{"formula": "tetragonal WO3 (001) with a cubic Ca2Ta2O7 (100) overlayer", "xc": "r2SCAN+rVV10", "work of separation per unit area [J m⁻²]": 0.998, "shortest interatomic distance across the interface [Å]": 1.98, "interfacial dipole [eV]": -0.683}
{"formula": "cubic BaZrO3 (110) deposited on tetragonal CdSnP2 (110)", "xc": "r2SCAN+rVV10 with HSE06 band edges", "valence band offset E_v(BaZrO3) − E_v(CdSnP2) [eV]": -2.80, "conduction band offset E_c(BaZrO3) − E_c(CdSnP2) [eV]": 0.675}
{"formula": "ZrSe2 on SnS2", "xc": "HSE06 with r2SCAN's spin-orbit shift", "computed bandgap of SnS2 [eV]": 2.46, "computed bandgap of ZrSe2 [eV]": 1.08}
{"formula": "tetragonal CdGeAs2 (101) deposited on hexagonal MoSe2 (0001)", "xc": "r2SCAN+rVV10 with HSE06 band edges", "valence band offset E_v(CdGeAs2) − E_v(MoSe2) [eV]": 0.534, "conduction band offset E_c(CdGeAs2) − E_c(MoSe2) [eV]": -0.414}
{"formula": "thortveitite-type In2Si2O7", "xc": "r2SCAN", "K_0 [GPa]": 171}
{"formula": "P63/mmc GaS(0001) on R-3m NaInSe2(10-11), fit 2", "xc": "r2SCAN+rVV10 with HSE06 band edges", "valence band offset E_v(GaS) − E_v(NaInSe2) [eV]": -0.665, "conduction band offset E_c(GaS) − E_c(NaInSe2) [eV]": -0.169}
{"formula": "hexagonal CdS (11-20) with a cubic V3Sn (100) overlayer", "xc": "r2SCAN+rVV10", "remark": "this method failed a lab check: work of separation", "work of separation per unit area [J m⁻²]": 2.15}
{"formula": "monoclinic Al2Ge2O7 (110) deposited on cubic CsPbBr3 (110)", "xc": "r2SCAN+rVV10 with HSE06 band edges", "valence band offset E_v(Al2Ge2O7) − E_v(CsPbBr3) [eV]": -3.80, "conduction band offset E_c(Al2Ge2O7) − E_c(CsPbBr3) [eV]": 0.839}
{"formula": "orthorhombic MgGeN2 (010) with a monoclinic HfZrO4 (10-2) [ferroelectric hafnia (210)] overlayer", "xc": "r2SCAN+rVV10", "work of separation per unit area [J m⁻²]": 1.92, "shortest interatomic distance across the interface [Å]": 1.88, "interfacial dipole [eV]": -0.669}
{"formula": "TiO2 (112) (I41/amd) with a monoclinic InGa3N4 (010) [wurtzite (11-20)] overlayer", "xc": "r2SCAN+rVV10", "work of separation per unit area [J m⁻²]": 1.96, "shortest interatomic distance across the interface [Å]": 1.86, "interfacial dipole [eV]": -1.21}
{"formula": "P42/nmc ZrO2(100) on F-43m GaP(100)", "xc": "r2SCAN+rVV10", "work of separation per unit area [J m⁻²]": 1.33, "shortest interatomic distance across the interface [Å]": 1.89, "interfacial dipole [eV]": -1.31}
{"formula": "rhombohedral NiS (11-20)/tetragonal BaTe3 (100) interface", "xc": "r2SCAN+rVV10 with HSE06 band edges", "remark": "this method failed a lab check: a barrier's change between two metals on one substrate", "electron Schottky barrier [eV]": 0.665, "hole Schottky barrier [eV]": 0.718}